Simulation summary

compound & symmetry & method & volume [Å³ per atom] \\
\hline
Al2O & I41/amd & GGA-PBEsol & 12.4 \\